Calculated properties

Compound & Symmetry & Case & Method & Remark & Ionization potential (IP) [eV] \\
\hline
strontium nickelate (SrNiO$_3$) & P6$_3$mc, hexagonal & (10-10) surface, film thickness 13.9 Å & PBEsol & - & 4.1 \\
(010)-oriented Al$_3$B$_2$P$_4$As surface & Cm, monoclinic & film thickness 3.6 Å & PBEsol & - & 5.6 \\
Cu2SnS2Se & Cmc21 & (110) surface, 5.8 Å film & PBEsol & - & 5.1 \\
titanium trisulfide (TiS$_3$) & - & 2D sheet & HSE06 & - & 5.8 \\
WSTe & - & neutral Te-on-W antisite (12-fold site) in a sheet, simulation box of 36 atoms & HSE06 & - & 5.0 \\
HgGeS & - & (11-20) surface slab, ≈9-Å-thick layer & PBEsol & - & 4.9 \\
K4H3F & I4/mmm & (100) surface, 13.7 Å film & HSE06 & - & 4.5 \\
FrZnI3 & Cmc21 & (010) surface, 14.7 Å film & r2SCAN & - & 6.2 \\
RhTeCl & C2/m, monoclinic & 2D sheet, layer count 3 & TASK & - & 5.3 \\
(010)-oriented orthorhombic KCNS surface & - & film thickness 16.4 Å & r²SCAN+rVV10 & - & 6.2 \\
(100)-oriented CaTaNO₂ surface & No. 140 & 5.4 Å thick layer & r²SCAN+D3(BJ) & - & 5.3 \\
TaS2H & R3m & sheet, 1 layer & HSE06+D3 & - & 7.2 \\
(100)-oriented ZnCd$_2$S$_2$Te surface & Imm2, orthorhombic & film thickness 6.2 Å & vdW-DF-cx & doubtful: the cells may differ in a second way, such as a distortion that only some of them made, so their differences needn't come from the stated change & 5.4 \\
(010)-oriented Ga$_2$In$_3$AsSb$_4$ surface & Cm, monoclinic & film thickness 6.7 Å & PBEsol+D3(BJ) & - & 4.6 \\
(010)-oriented RuBa$_2$O$_2$Se$_2$ surface & C2/m, monoclinic & film thickness 8.0 Å & r2SCAN & - & 3.3 \\
(11-20)-oriented TlBa$_2$PCl$_2$ surface & P-6m2, hexagonal & film thickness 8.9 Å & LDA & - & 3.1 \\
(010)-oriented wolframite indium niobate surface & - & film thickness 17.4 Å & PBEsol & - & 7.0 \\
(010)-oriented HgCd$_4$SeTe$_4$ surface & Imm2, orthorhombic & film thickness 11.4 Å & optB88-vdW & - & 5.3 \\
(11-20)-oriented SnBa$_2$Te$_3$ surface & P-3m1, trigonal & film thickness 4.8 Å & HSE06 & - & 4.4 \\
MoAg$_2$Br$_6$ & R-3, rhombohedral & 2D sheet, layer count 2 & HSE06 & - & 6.9 \\
IrF3 & R-3c & (10-10) surface, 7.1 Å film & r2SCAN & - & 6.3 \\
ordered GaSe$_{0.5}$S$_{0.5}$ & - & substitutional N on the S site in a sheet, substituted fraction x = 1/8 & r2SCAN & - & 6.0 \\
Cd3SSeTe & Cc & (010) surface, 3.8 Å film & LDA & - & 5.8 \\
(010)-oriented ordered BaSe$_{0.5}$Te$_{0.5}$ surface & Pmmn, orthorhombic & film thickness 6.8 Å & SCAN+rVV10 & - & 4.4 \\